DFT results

Within GGA-PBEsol, magnesium zinc oxide (MgZnO2) (R3m) (uniaxial strain ε = -4.5% along [11-20]) is found to have an E(ε) − E(0) of 10.12 meV per atom and a stress along the uniaxial loading direction (positive for tension) of -6.093 GPa.
Within r2SCAN+rVV10, CoPb2I6 (C2/m) is found to have a lowest zone-centre optic mode frequency (negative when imaginary) of 13.03 1/cm.
ScCu2Si2 (Fmmm) was studied in GGA-PBEsol, where its density of states N(E) averaged over approximately E_F ± 0.4 eV equals 0.249 states/eV per atom and its maximum phonon frequency at Γ (simulation cell) equals 522.5 1/cm.
As5Ga6InSb2 (Imm2) (under 3 GPa) was studied in HSEsol, where its calculated energy band gap equals 0.72 eV.
Within HISS+SOC, Ag4SSeTe4Ti2 (Cm) is found to have a calculated energy band gap of 1.04 eV.
Within r2SCAN-L, lead cadmium tin antimonide (PbCdSn2Sb4) (I-4) is found to have a density of states N(E) averaged over approximately E_F ± 0.2 eV of 0.314 states/eV per atom.
the In-Ga-Zn compound InGa2Zn (P4/mmm) (in the InGa2Sn lattice) was studied in r²SCAN, where its density of states N(E) averaged over approximately E_F ± 0.2 eV equals 0.454 states/eV per atom.
chromium tin germanide (Cr2SnGe3) (Amm2) was studied in GGA-PBEsol (remark: doubtful: it relaxed to a cell whose proportions differ from the given one's by over 8%), where its compression modulus equals 142 GPa.
C2STi4Zn (P-6m2) was studied in GGA-PBEsol, where its compression modulus equals 153 GPa.
Within SOGGA, the Mg-Sc-Au compound MgScAu2 (Fm-3m) is found to have a density of states N(E) averaged over approximately E_F ± 0.2 eV of 0.496 states/eV per atom, a Fermi-surface average of v_F of 7.511 10⁵ m/s, an intraband plasma frequency ω_p (isotropic average) of 6.588 eV and a ρ × λ (directional average) of 9.163 10⁻¹⁶ Ω m².
tantalum niobium carbide (Ta2NbC3) (P4/nmm) was studied in WC, where its density of states N(E) averaged over approximately E_F ± 0.4 eV equals 0.313 states/eV per atom.
Ag8CuNi (Cmmm) (+3% biaxial strain in the (001) plane) was studied in r²SCAN (remark: without LO-TO splitting), where its ω_max(Γ) equals 195 1/cm.